{"formula": "Cu3VTeS3", "sg": "R3m, rhombohedral", "case": "(10-11) facet, terminated by a half layer of Cu over 2 S and, on the other side, terminated by a half layer of Cu over Te", "xc": "r2SCAN", "average surface energy [J/m^2]": 0.52, "bulk CBM minus lowest unoccupied surface-state energy [eV]": 0.32, "directionally averaged mean tensile surface stress f [N/m]": 0.1}